An O atom (bonded to 3 In and 1 Zn; 3.30 Å from the defect) at interstitial H (charge -1; as a hydroxyl; nearest metals Zn at 2.3 Å, In at 2.5 Å, In at 2.6 Å, In at 2.7 Å and In at 2.9 Å) in melt-quenched amorphous InGaZnO4 (quench rate 270 K/ps) was studied in r2SCAN meta-GGA (remark: not checked against measurements; a learned potential made the glass; metals trap two of the electrons, and in HSE06 such forms are almost never as stable as charge +1; without the cell's charged background, about 0.2 eV higher per unit of positive charge; with the core hole its sign may differ), where its initial-state O 1s core-level shift (CLS) from the mean O binding energy in the defect-free film equals 0.68 eV and its initial-state O 1s core-level binding energy shift relative to the same atom in the defect-free structure equals -0.17 eV.

Within HSE06 hybrid DFT, the Ir_Si defect in 3C-SiC is found to have a q_max (stable charge states) of 1 e and a lowest charge state that is stable of 0.00 e.

Within transition-state theory on optB88-vdW//r2SCAN+rVV10, tetrakis(tert-butoxo)hafnium adsorbed on a full inhibitor layer of pyridine (bound by pyridine → C5H4N* + ½ H2; 4.7 per nm²) on W (110), bare (in-plane cell area 1.48 nm²) (remark: not checked against measurements; with estimated vibrations) is found to have an Arrhenius activation energy for molecular desorption (250 °C) of 1.12 eV, a log10 of the rate constant for non-dissociative desorption in s⁻¹ at 150 °C of 7.4, a log10 of the rate constant for non-dissociative desorption in s⁻¹ at 250 °C of 10.0 and a log10 of the rate constant for non-dissociative desorption in s⁻¹ at 350 °C of 11.7.

Within RPBE-D3//r2SCAN+rVV10, AlCl3 on the Si0.5Ge0.5(100) surface bearing OH on Si and H on Ge of every dimer in the alternate-side configuration (adsorbed as the whole molecule, 0.82 per square nanometre) (remark: not checked against measurements; one random arrangement of the alloy; counts from the monomer, though the vapour can be largely dimers) is found to have a ΔE_ads (negative means binding) of -1.62 eV.

Within DFT (PBEsol), Ta (Im-3m, cubic) (tensile loading in the [221] direction, uniaxial stress state) is found to have a true stress at 15% tensile strain of 17.8 GPa, a true stress at 17.5% tensile strain of 20.3 GPa and a true stress at 20% tensile strain of 22.5 GPa.

Within CCSD(T)//ωB97X-D3(BJ), Br atom elimination from SiHClBrI upon gas-phase electron capture to leave the SiHClI⁻ anion (remark: not checked against measurements) is found to have a minimum energy thermochemically required for the reaction at 0 K of 1.24 eV.

Within scalar-relativistic MP2, a free pair of neutral fluorine and hafnium atoms (lowest potential curve found, separated-atom asymptote set to zero) (remark: not checked against measurements; lacks spin-orbit coupling, which matters here) is found to have an E_int at R = 1.4 Å of -0.244 eV, an E_int at R = 1.5 Å of -3.746 eV and an E_int at R = 1.6 Å of -5.707 eV.

The reaction CHO2* → CHO* + O* at a full inhibitor layer of HCOOH (bound by HCOOH → CHO2* + ½ H2; 7.2 per nm²) on Mo (110), bare (in-plane cell area 1.54 nm²) was studied in r2SCAN+rVV10 (remark: this method missed its lab check on layers' densities and losses; the products may lie far above their lowest places), where its reaction energy before product desorption equals 1.60 eV.

Within HISS, amorphous indium gallium oxide (1:2 In:Ga) with one O replaced by N (Fermi level at the conduction band edge, reference states ½N2 and ½O2, oxygen site with original nearest neighbors Ga (1.78 Å) and In (2.05, 2.12 Å)) (remark: a learned potential made the glass; not checked against measurements, and a related check on crystals missed; one site in one model; includes a lasting rearrangement of the glass) is found to have a formation energy in charge state +1 of 7.70 eV.

Within rev-vdW-DF2, Ti in place of one Si atom 4.5 Å below the Si-terminated IrSi(011) surface (axes b < a < c) (remark: a whole plane shifted sideways, so it may depend on the slab's size) is found to have a Ti z-coordinate relative to the top atoms of the clean slab (positive towards vacuum) of -4.53 Å, an off-site relaxation distance of titanium of 0.57 Å, a shortest d(Ti–Ir) of 2.43 Å, a shortest d(Ti–Si) of 2.84 Å, a Bader charge on Ti of 1.42 e and a Δr_max (host atoms) of 0.58 Å.

Within DFT (PBEsol), the band of the umbrella of CH3 bonded to C (one mode per cell) at the reacting site after the step N-H* + Si(nPr)Cl3 → N-Si(nPr)Cl2* + HCl on (0001)-oriented β-Si3N4 with 6.0 NH2 and 6.0 NH surface species per nm² (1.5 nm² per periodic cell) (remark: such values missed their lab check in r2SCAN+rVV10; the product may have lower forms) is found to have a harmonic normal-mode frequency of 1334 cm⁻¹.

Within PBEsol (partly with r2SCAN force constants) + T-matrix and Boltzmann transport, the Sb_As defect in AlAs (electrically neutral, 1x10^20 defects/cc) (remark: the same calculation in r2SCAN missed its lab check) is found to have a ⟨τph-def⁻¹⟩ at 0.5 THz of 0.010 ns⁻¹, a ⟨τph-def⁻¹⟩ at 1 THz of 0.24 ns⁻¹, a ⟨τph-def⁻¹⟩ at 1.5 THz of 2.7 ns⁻¹, a ⟨τph-def⁻¹⟩ at 2 THz of 41 ns⁻¹, a ⟨τph-def⁻¹⟩ at 3 THz of 35 ns⁻¹ and a ⟨τph-def⁻¹⟩ at 4 THz of 31 ns⁻¹.

the reaction Ni(dmap)2* + H* → Ni(dmap)* + Hdmap* on Ni-terminated δ-Ni2Si(100) (axes b < a < c) (Hdmap: 1-dimethylamino-2-propanol, dmap: 1-dimethylamino-2-propoxide) was studied in RPBE//rev-vdW-DF2 (remark: a lower path, on which other bonds change too, may exist; only an estimate, as no saddle converged), where its reaction barrier referenced to the separately adsorbed reactants equals 1.01 eV.

Within r2SCAN+rVV10, the etch step *AlF + *NH + HCl(g) → *AlF-Cl + *NH-H (HCl splitting its H-Cl bond over AlF and NH) on AlN(10-10), with one F on each top Al and one H on each top N (0.93 nm² cell) is found to have a d(Al–Cl) of the new bond in the product of 2.20 Å and a d(N–H) of the new bond in the product of 1.03 Å.

Within RPBE//rev-vdW-DF2, CH3F(ads) → CH3(ads) + F(ads) on Al-terminated Al3Ti(110) (remark: not checked against measurements) is found to have a ΔE_rxn (species adsorbed separately) of -1.76 eV.

A Zn atom (bonded to 4 O at 1.92 to 2.00 Å) in amorphous oxide with a metal composition of In:Ga:Zn = 3:1:2 (non-defective cell, melt-quench realization 2) was studied in r2SCAN with semicore states (remark: such values missed their lab check; a learned potential made the glass), where its ⁶⁷Zn quadrupole coupling constant (C_Q) equals 10.3 MHz.

InGaZnO4 (R3m) doped with aluminum to 7.7×10²⁰ atoms/cm³ (6.25% of the zinc sites) (gallium and zinc occupying different crystal layers, neutral dopant superlattice, r2SCAN cell parameters of the undoped host, SOC excluded) was studied in r2SCAN meta-GGA (remark: the same calculation in HSE06 missed its lab check), where its calculated doping-induced band gap change between the host-like band edges equals 0.031 eV.

Cr on Si's site in diamond cubic Si (Fd-3m) (neutral, 2 unpaired electrons, 1e20 defects/cm³) was studied in PBEsol (partly with r2SCAN force constants) + T-matrix and Boltzmann transport (remark: the same calculation in r2SCAN missed its lab check; leaves out scattering by the defect's spin or reorientation; from a small supercell, whose images affect the defect strongly), where its ⟨τph-def⁻¹⟩ at 1 THz equals 0.28 ns⁻¹, its ⟨τph-def⁻¹⟩ at 1.5 THz equals 1.8 ns⁻¹, its ⟨τph-def⁻¹⟩ at 2 THz equals 9.7 ns⁻¹, its ⟨τph-def⁻¹⟩ at 3 THz equals 140 ns⁻¹, its ⟨τph-def⁻¹⟩ at 4 THz equals 130 ns⁻¹ and its ⟨τph-def⁻¹⟩ at 6 THz equals 99 ns⁻¹.

Within r2SCAN+rVV10, a vacuum-separated ZrO2 (011) slab containing 8 cation planes and constructed from the antipolar orthorhombic structure (space group Pbca) (pristine surface, indexed using lattice parameters 10.1, 5.3 and 5.1 Å) (remark: not checked against measurements) is found to have a tensile surface stress along the 7.32 Å in-plane lattice vector (compression negative) of 5.33 N/m, a surface stress perpendicular to the 7.32 Å cell edge (tensile positive) of -0.57 N/m and an absolute value of the shear surface stress τxy with x parallel to the 7.32 Å lattice vector of 1.63 N/m.

An O atom (neighbours Ga at 1.91 Å (which has 5 O), Ga at 1.92 Å (5 O), In at 2.13 Å (5 O); H at 2.28 Å; 2.28 Å from the defect) at interstitial H (charge -1; as H on metal; nearest metals In at 1.7 Å, Ga at 2.3 Å, In at 3.0 Å, Ga at 3.2 Å and Ga at 3.2 Å) in amorphous In-Ga oxide (In:Ga = 3:1) was studied in r2SCAN meta-GGA (remark: not checked against measurements; a learned potential made the glass; the structure isn't a minimum in HSE06; usually not the lowest form at this charge; includes a lasting rearrangement of the glass; without the cell's charged background, about 0.2 eV higher per unit of positive charge; with the core hole its sign may differ), where its initial-state O 1s core-level shift (CLS) from the mean O binding energy in the defect-free film equals 0.27 eV and its initial-state O 1s core-level binding energy shift relative to the same atom in the defect-free structure equals 0.45 eV.

the gas-phase dissociative ionization e⁻ + W(SiMe3)F5 → W(SiMe3)F4⁺ + F + 2 e⁻ was studied in PBE0-D3(BJ)//ωB97X-D3(BJ) (remark: not checked against measurements; a ground state's spin is unsure), where its minimum energy thermochemically required for the reaction at 0 K equals 11.84 eV.

gaseous CH3CHF (name: 1-fluoroethyl radical) was studied in B2GP-PLYP-D3(BJ)//ωB97X-D3(BJ), where its IE_ad equals 7.86 eV and its EA (adiabatic) equals -0.03 eV.

YSi2 (P6/mmm) (r2SCAN structure) was studied in r2SCAN+SOC (remark: the lattice has imaginary phonons at 295 K in one or more functionals), where its vF (Fermi-surface average) equals 8.12 ×10⁵ m/s.

θ-TaN (P-6m2, hexagonal) (after r2SCAN structural relaxation) was studied in r2SCAN+SOC (remark: its Fermi surface is small, so slight doping could change this greatly), where its vF (Fermi-surface average) equals 4.28 ×10⁵ m/s.

Within transition-state theory on r2SCAN+rVV10, the reaction Si-O + NH3 → Si-NH2 + H-O of one molecule with one Si-O bond in Al2SiO5 (amorphous) (single typical site, bond length 1.66 Å, target Si coordination: 4 O, leaving O coordination: 1 Si and 2 Al, angles to the bond at O: 106°, 116°) (remark: not checked against measurements; a learned potential made the glass; other bonds change too; includes the molecule's move from another atom, where it may react more easily; the attacked bond doesn't fully break; no tunnelling or back reaction) is found to have a decadic logarithm of the kinetic prefactor in s⁻¹ with the zero-point vibrational term at 25 °C of 14.8, a decadic logarithm of the kinetic prefactor in s⁻¹ with the zero-point vibrational term at 400 °C of 14.0 and a decadic logarithm of the kinetic prefactor in s⁻¹ with the zero-point vibrational term at 900 °C of 13.8.

Pca21-phase ZrO2 doped with 6.25% Al and 6.25% Y (cation-site basis) and containing 3.12% compensating O vacancies (O-site basis) (0 GPa, Zr28Al2Y2O62 quasirandom supercell, single configuration, single domain, 1-axis on the long axis, 3-axis on the polarization vector as defined from cubic fluorite) was studied in HSE06 hybrid DFT (remark: not checked against measurements; a more distorted form of the stress-free polar phase is lower), where its piezoelectric modulus e33 equals -1.72 C m⁻², its piezoelectric modulus e31 equals -1.96 C m⁻², its piezoelectric modulus e32 equals -1.61 C m⁻², its piezoelectric modulus e15 equals -0.28 C m⁻² and its piezoelectric modulus e24 equals 0.71 C m⁻².

Within DLPNO-CCSD(T)/CBS//B3LYP-D4 plus ωB97M-V/SMD solvation, the aqueous cleavage of the Si-Si bond of Si(OH)3-SiH3 (a cluster model of silicon) by F⁻ (4 further explicit waters, etchant at 1 mol/L, associative path) (remark: this method missed its lab check) is found to have a G(product complex) − G(separated reactants) at 25 °C of -91.3 kJ mol⁻¹.

Vacancy-mediated Si diffusion in NbN (P-6m2, hexagonal) (replacing niobium, with a niobium-site vacancy as its partner) was studied in RPBE on r2SCAN geometries (remark: not checked against measurements; activation energies built on it missed their lab check), where its barrier to migration parallel to the (001) plane equals 3.03 eV, its upper bound on the migration barrier for three-dimensional diffusion equals 3.63 eV and its highest saddle-point energy for solute jumps, relative to the most stable solute–vacancy pair equals 3.03 eV.

the Pt(111)/wz-Al0.67Sc0.33N(0001)/Pt(111) heterostructure under short-circuit conditions (8 cation planes thick, ordered alloy with zigzag chains of the rarer cation, fcc Pt strained to fit the film, abrupt single-domain model, with 1/3 H added for each outermost cation at its top interface) was studied in r2SCAN+rVV10 (remark: not checked against measurements), where its difference in electron barrier height averaged over both contacts (upward minus downward polarisation) equals -0.08 eV, its energy difference between the two polarisation directions (upward minus downward) equals 0.21 J m-2 and its top-electrode voltage that equalises the energies of the two polarisation states (to first order) equals -0.10 V.

the reaction Mo(NH2)Br2* → Mo(NH)Br2* + H* on Mo/N-terminated β-Mo2N(001) was studied in rev-vdW-DF2 (remark: this method puts whole depositions too far uphill), where its ΔE_rxn (species adsorbed separately) equals -0.04 eV.

the reaction Ir(EtCp)* + H* → Ir* + EtCpH* on Ir(111) (EtCpH: 1-ethylcyclopentadiene) was studied in harmonic transition-state theory on r2SCAN+rVV10//rev-vdW-DF2 (remark: the same calculation in rev-vdW-DF2 missed its lab check on barriers; the path may rise further; only an estimate, as no saddle converged), where its common logarithm of the rate constant of the forward reaction in s⁻¹ per site, at 200 °C and unit coverages equals -10.6, its common logarithm of the rate constant of the forward reaction in s⁻¹ per site, at 300 °C and unit coverages equals -7.0, its common logarithm of the rate constant of the forward reaction in s⁻¹ per site, at 400 °C and unit coverages equals -4.5 and its log10 of the reverse rate coefficient in s⁻¹ per surface site at 300 °C, for unit coverages of the reacting species equals 5.7.

the formation of WO2Cl and HCl from WO2Cl2 and a free H atom via gas-phase abstraction was studied in ωB97M-V//ωB97X-D3(BJ), where its Eckart transmission coefficient for the highest-energy transition state at 100 °C equals 1.3, its Eckart transmission coefficient for the highest-energy transition state at 200 °C equals 1.2, its Eckart transmission coefficient for the highest-energy transition state at 300 °C equals 1.1 and its Eckart transmission coefficient for the highest-energy transition state at 400 °C equals 1.1.